Computed values

La2S2Se (R-3m) by PET-OMat-S+D3(BJ) (machine-learned potential) => elastic constant C44 39.72 GPa, Poisson's ratio (Hill average) 0.217
silver pyrosilicate (P2/c, #13), -1.5% uniaxial strain along [010] by r2SCAN => calculated smallest direct gap 0.807 eV
Mg-Rh-Pd compound MgRh6Pd (C2/m, #12) by r2SCAN (remark: doubtful: it includes the strain energy of another functional's geometry) => formation energy -0.08 eV/atom
Pb2STe (R3m, #160) by PBEsol => hole mass (harmonic mean over directions) 0.116 m_e
Na2PuCl6 (sodium plutonium chloride) (C2/m, #12) by HSE06 (remark: doubtful) => hole mass (harmonic mean over directions) 2.069 m_e
Sc2ZrPd (P4/mmm) by PBEsol => volume 19.9 Å³/atom
In3B5N6As2 (Pmm2, #25) by vdW-DF-cx => density of states within about 0.4 eV of the Fermi level 0.331 states/eV per atom
Hf6ZrTiAs2 (hafnium zirconium titanium arsenide) (P4/mmm, #123) by LDA => density of states within about 0.2 eV of the Fermi level 1.057 states/eV per atom